DFT results

triclinic Br6CsI [P-1, #2], relaxed from P1
functional: SevenNet-0+D3(BJ) (machine-learned potential)
total-energy difference E − E_P-1: 0.00 meV per atom